Computed values

Formula; Space group; Method; Remark; Result
Lu3Ni6Al2; Im-3m; r²SCAN; -; phonon-limited resistivity at 300 K along the most conductive direction (r2SCAN) 41.81 uOhm cm
Li5Ni2(PO4)3; P2_1/m, #11; r2SCAN+U; the magnetic order is undecided; net spin moment 0.09 μ_B/atom